NiAl (CsCl-type) Σ9[1-10](221) STGB with Cl on Ni sites, solute coverage 1.35 atoms/nm² / r²SCAN + Landauer transport (remark: this method missed its lab check on pure metals' clean boundaries; a lower structure may exist; may not be converged) / specific resistance added to the clean boundary's: 0.090 fΩ m² / specific resistance: 1.21 fΩ m² / mean electron reflection probability: 56.1 % / Landauer conductance per area: 0.4650 ×10¹⁵ S/m²
C at the Σ3(112)[1-10] symmetric tilt GB in fcc Cu, interstitially segregated, 3.19 solute atoms per square nanometre / r²SCAN + Landauer transport (remark: this method missed its lab check on pure metals' clean boundaries; may not be converged) / specific resistance added to the clean boundary's: 0.291 fΩ m² / specific resistance: 0.396 fΩ m² / mean electron reflection probability: 30.8 % / Landauer conductance per area: 0.7794 ×10¹⁵ S/m²
F at the Σ13 (431)[-111] symmetric tilt grain boundary in bcc Mo, interstitial, 0.99 solute atoms per nm² / LAK + Landauer transport (remark: the same calculation in r2SCAN missed its lab check on pure metals' clean boundaries; may not be converged) / specific resistance added to the clean boundary's: 0.065 fΩ m² / specific resistance: 0.928 fΩ m² / mean electron reflection probability: 51.4 % / Landauer conductance per area: 0.5541 ×10¹⁵ S/m²
Al substituted for Si at the (011) twin boundary in TiSi2 (C54 structure), 3.53 at./nm² of solute, a < b < c / r²SCAN + Landauer transport (remark: this method missed its lab check on pure metals' clean boundaries; the solute hardly binds there; the solute's site lies off the boundary plane; may not be converged) / specific resistance added to the clean boundary's: 0.138 fΩ m² / specific resistance: 0.964 fΩ m² / mean electron reflection probability: 37.1 % / Landauer conductance per area: 0.3846 ×10¹⁵ S/m²
tin at the Σ5 [001](210) symmetrical tilt grain boundary in fcc rhodium, on Rh sites, solute coverage 3.1 atoms/nm² / r²SCAN + Landauer transport (remark: this method missed its lab check on pure metals' clean boundaries; may not be converged) / specific resistance added to the clean boundary's: 0.16 fΩ m² / specific resistance: 0.469 fΩ m² / mean electron reflection probability: 52.5 % / Landauer conductance per area: 1.119 ×10¹⁵ S/m²
tungsten at the (21-31) twin interface in hexagonal close-packed ruthenium, on Ru sites, solute coverage 1.07 atoms/nm² / LAK + Landauer transport (remark: the same calculation in r2SCAN missed its lab check on pure metals' clean boundaries; may not be converged) / specific resistance added to the clean boundary's: 0.026 fΩ m² / specific resistance: 0.805 fΩ m² / mean electron reflection probability: 55.0 % / Landauer conductance per area: 0.6838 ×10¹⁵ S/m²
Zn on the Al site at the Σ3 (112)[1-10] symmetric tilt grain boundary of CsCl-type RuAl, solute coverage 1.15 atoms/nm² / PBEsol + Landauer transport (remark: the same calculation in r2SCAN missed its lab check on pure metals' clean boundaries; may not be converged) / specific resistance added to the clean boundary's: 0.018 fΩ m² / specific resistance: 0.640 fΩ m² / mean electron reflection probability: 46.6 % / Landauer conductance per area: 0.7285 ×10¹⁵ S/m²
B at the Σ3 (111)[1-10] STGB of W (bcc), interstitially segregated, 2.87 solute atoms per square nanometre / PBEsol + Landauer transport (remark: the same calculation in r2SCAN missed its lab check on pure metals' clean boundaries; may not be converged) / specific resistance added to the clean boundary's: -0.1 fΩ m² / specific resistance: 1.31 fΩ m² / mean electron reflection probability: 54.9 % / Landauer conductance per area: 0.4192 ×10¹⁵ S/m²
Co substituting for Al at the Σ5 (210)[001] symmetric tilt grain boundary in L12 Al3Sc, 0.89 solute atoms per nm² / LAK + Landauer transport (remark: the same calculation in r2SCAN missed its lab check on pure metals' clean boundaries; may not be converged) / specific resistance added to the clean boundary's: 0.59 fΩ m² / specific resistance: 2.15 fΩ m² / mean electron reflection probability: 55.3 % / Landauer conductance per area: 0.2568 ×10¹⁵ S/m²
Ti substituting for Cu at the (101)[010] symmetric tilt grain boundary in θ-CuAl2, 1.08 solute atoms per nm² / r²SCAN + Landauer transport (remark: this method missed its lab check on pure metals' clean boundaries; a lower structure of the clean boundary exists; may not be converged) / specific resistance added to the clean boundary's: 0.19 fΩ m² / specific resistance: 0.859 fΩ m² / mean electron reflection probability: 45.6 % / Landauer conductance per area: 0.5312 ×10¹⁵ S/m²